We ran HISS on V_O with 2 added H near the a-HfO₂/a-SiO₂ interface (within non-crystalline HfO₂, 1.2 Å from interface no. 1) (remark: one site in one model; a metastable level in HSE06; a nearby site is lower; a lower state of another sort isn't counted; the same calculation in HSE06 missed its lab check) and found that its transition level above valence band of amorphous HfO2 (+2/+1) is 5.23 eV and its transition level above valence band of amorphous HfO2 (+1/0) is 2.67 eV.